DFT results

Na<sub>6</sub>WP<sub>4</sub> (P6<sub>3</sub>mc)
functional: r2SCAN shifted to the HSE06 gap
refractive index at 589 nm (across c): 3.79
refractive index at 589 nm (along c): 4.74

C<sub>4</sub>H<sub>6</sub>O<sub>6</sub> (P-1)
functional: r2SCAN+rVV10
mean Bader basin volume (C): 5.1 Å³
mean Bader basin volume (H): 2.9 Å³
mean Bader basin volume (O): 15.0 Å³

Hf<sub>3</sub>FeNi<sub>2</sub> (Cmmm)
functional: DFT-r2SCAN
magnetisation: 0.17 T
spin polarisation at Fermi level: -15 %

Sc<sub>2</sub>IrCuGa<sub>4</sub> (Amm2)
functional: DFT-r2SCAN
elastic constant (C11): 169 GPa
elastic constant (C12): 114 GPa
elastic constant (C13): 73.2 GPa
elastic constant (C22): 208 GPa
elastic constant (C23): 73.8 GPa
elastic constant (C33): 215 GPa

C<sub>14</sub>H<sub>10</sub>N<sub>2</sub>O<sub>5</sub>Zn (P2/c)
functional: r2SCAN+rVV10
field gradient Vzz (N): -10.8 ×10²¹ V/m²
field gradient's asymmetry (N): 0.35
quadrupole coupling size (N): 5.32 MHz
highest NQR line (N): 4.46 MHz
field gradient Vzz (Zn): -5.46 ×10²¹ V/m²
field gradient's asymmetry (Zn): 0.51

LaCo (R-3m)
functional: r2SCAN+rVV10
interband ε2 (0.5 eV): 36
interband ε2 (0.75 eV): 25
interband ε2 (1 eV): 30
interband ε2 (1.25 eV): 27
interband ε2 (1.5 eV): 28
interband ε2 (2 eV): 23

Zr<sub>2</sub>NiAsP (P6<sub>3</sub>/mmc)
functional: DFT-r2SCAN
remark: metallic, and in good metals electrons carry most of the heat
electronic thermal conductivity by Wiedemann Franz at 300 K: 17 W/(m K)
bulk over shear modulus: 1.84
longitudinal sound speed: 6.30 km/s
transverse sound speed: 3.54 km/s
mean sound speed: 3.94 km/s
Debye temperature: 459 K
minimum lattice thermal conductivity: 1.1 W/(m K)

Ti2NiPdCu2Al2 (P-4m2)
functional: DFT-r2SCAN
mean Bader basin volume (Ti): 9.8 Å³
mean Bader basin volume (Ni): 18.0 Å³
mean Bader basin volume (Pd): 22.1 Å³
mean Bader basin volume (Cu): 15.9 Å³
mean Bader basin volume (Al): 8.4 Å³